Simulation summary

ωB97X-D3(BJ) run on gaseous GaMe(NiPr2), name: (diisopropylamido)(methyl)gallium finished: zero point energy (ZPE) = 6.307 eV
ωB97X-D3(BJ) run on gaseous CrOCl⁻, quintet, anion of: chlorooxochromium finished: zero point energy (ZPE) = 0.082 eV